[vdW-DF-cx] orthorhombic intermetallic AgCuNiSn (010) [Ama2, orthorhombic], 13.4 Å thick layer: work function φ = 4.53 eV
[mBEEF] hexagonal RhPdAs (rhodium palladium arsenide) [P-62m, hexagonal], (10-10) slab, 5.6 Å thick layer: N(E) within ~0.2 eV of EF = 0.411 states/eV per atom
[HSE06] SnSi5C6 [C222], P substituting for C (next to 4 Si), 1 in 12: calculated maximum bandgap in the neighbourhood of the Fermi energy = 1.513 eV, calculated ε(lowest unoccupied) − ε(highest occupied) = 0.000 eV
[PBEsol] tetragonal Ba3IrO7 (barium iridium oxide) [P4/mbm, tetragonal], (100) slab, 11.6 Å thick layer: E_surf = 0.37 J/m^2
[r2SCAN+D3(BJ)] orthorhombic HfZr2O (hafnium zirconium oxide) [Pnna, orthorhombic], V_Hf[0], simulation box of 32 atoms: N(E) within ~0.4 eV of EF = 0.557 states/eV per atom
[vdW-DF2] tetragonal intermetallic RhPd8 (110) [I4/mmm, tetragonal], 17.4 Å thick layer: N(E) within ~0.2 eV of EF = 2.180 states/eV per atom
[PET-MAD-S 1.6 (machine-learned potential)] tetragonal intermetallic MgRuGa (110) [I4mm, tetragonal], 9.0 Å thick layer: E_surf = 1.61 J/m^2
[optB88-vdW] trigonal intermetallic Au3Ag2In4 [P3m1, trigonal], In_Au[0] (next to 4 Ag and 4 In), simulation box of 36 atoms: N(E) within ~0.4 eV of EF = 0.344 states/eV per atom
[PBEsol] monoclinic intermetallic Ti5Ru8Al3 [P2/m, monoclinic], V_Ti[0] (next to 8 Ru), simulation box of 32 atoms: N(E) within ~0.4 eV of EF = 0.678 states/eV per atom
[optB88-vdW] Sc8C3Se4O [R-3m], neutral H interstitial, 32-atom cell: N(E) within ~0.4 eV of EF = 0.315 states/eV per atom
[r2SCAN] rhombohedral In5AlAsP5 [R3, rhombohedral]: hole effective mass (harmonic mean over directions) = 0.236 m_0, In5AlAs6–In5AlP6 mixing energy (R3 endmembers as reference) = 2.941 meV atom⁻¹
[r2SCAN] orthorhombic MnWO4 (manganese tungsten oxide) [Cmcm, orthorhombic], O_i[0], simulation box of 36 atoms (remark: not the ground state): calculated ε(lowest unoccupied) − ε(highest occupied) = 0.241 eV
[r2SCAN+SOC] orthorhombic LaPdZn2Si (lanthanum palladium zinc silicide) [Imm2, orthorhombic], (010) slab, 8.6 Å thick layer: E_surf = 1.20 J/m^2
[TASK] monoclinic Bi2STeI2 [Pm, monoclinic]: conduction-band effective mass = 0.38 m_0
[PBEsol] tetragonal FeTi2Si2 (iron titanium silicide) [P4/mbm, tetragonal]: C13 = 129.6 GPa, C33 = 263.8 GPa, C44 = 145.6 GPa, max. atomic spin moment ms = 0.898 μB, Poisson's ratio from the Hill-averaged bulk and shear moduli = 0.240, polycrystalline longitudinal elastic wave velocity vl = 7.973 km s⁻¹
[r2SCAN+SOC] hexagonal SrCuAs (strontium copper arsenide) [P63/mmc, hexagonal], (11-20) slab, 8.4 Å thick layer: ionization energy = 3.45 eV
[PBEsol] cubic Pt6Pd2B (platinum palladium boride) [Fm-3m, cubic], Al_Pt, 1 of 24 replaced: substitution energy = -2.24 eV
[PBEsol] Ti3NSe [Cmcm], Br substituting for Se, 1 in 6: substitution energy = 1.86 eV
[HSE06] tetragonal BaAl2S4 (barium aluminum sulfide) [P4/nbm, tetragonal], (100) slab, 15.3 Å thick layer: mean nearest-neighbor separation = 2.396 angstrom, slab thickness between the outermost nuclei = 14.10 angstrom, shortest interatomic distance = 2.242 angstrom
[LDA] tetragonal Pb4GeSe5 (100) [I4, tetragonal], 9.5 Å thick layer: ionization energy = 4.96 eV
[r2SCAN+D3(BJ)-ATM] Hf3Ta4NbC8 [Cm], O substituting for C (site 2 of 8), 1 in 24: N(E) within ~0.4 eV of EF = 0.257 states/eV per atom
[HSE06] trigonal LiSrCuF6 (lithium strontium copper fluoride) [P312, trigonal], V_F[0], simulation box of 27 atoms: maximum host-atom displacement = 0.523 angstrom
[LDA] intermetallic IrCu3Al6, (11-20) film, ~8 Å thick, outermost Al replaced by Co: N(E) within ~0.2 eV of EF = 0.824 states/eV per atom, spin polarization P close to the Fermi level = -45.87 %, max. atomic spin moment ms = 1.524 μB
[MS-PBEl] HfNi2Si2 [P4/nmm], Zr substituting for Hf, 1 in 8 (remark: doubtful: it includes the strain energy of another functional's geometry): substitution energy = -0.34 eV
[r2SCAN] tetragonal Rb2CrCl4 (rubidium chromium chloride) [I4/mmm, tetragonal], (100) slab, 12.4 Å thick layer: N(E) within ~0.2 eV of EF = 0.103 states/eV per atom, spin polarization P close to the Fermi level = 100 %, max. atomic spin moment ms = 3.671 μB
[PET-OMat-S (machine-learned potential)] tetragonal RbLiTe (rubidium lithium telluride) [P4/nmm, tetragonal]: incompressibility = 18 GPa
[HSEsol] tetragonal intermetallic Ta2VMo3 (101) [P4/mmm, tetragonal], 6.0 Å thick layer: calculated energy gap = 0.00 eV
[r2SCAN+D4] orthorhombic NaAlP2S6 [Fdd2, orthorhombic], Na_i[0], simulation box of 40 atoms (remark: doubtful): total spin magnetic moment of the cell = 0.500 μB, max. atomic spin moment ms = 0.044 μB
[r2SCAN] B2 RuSi, Fe_Si, 1 of 16 replaced: N(E) within ~0.4 eV of EF = 0.172 states/eV per atom, spin polarization P close to the Fermi level = -6.90 %, total spin magnetic moment of the cell = 4.293 μB, max. atomic spin moment ms = 3.384 μB
[LDA (VWN)] cubic Li2O (lithium oxide) [Fm-3m, cubic], Hg_Li, 1 of 32 replaced: total spin magnetic moment of the cell = 1 μB, max. atomic spin moment ms = 0.196 μB
[PBEsol] orthorhombic intermetallic CrRh5 (010) [Cmmm, orthorhombic], 5.6 Å thick layer: E_surf = 2.58 J/m^2
[HSE06] hexagonal intermetallic Zr3Ir2AuAl3 (10-10) [P-62m, hexagonal], 6.3 Å thick layer: work function φ = 4.07 eV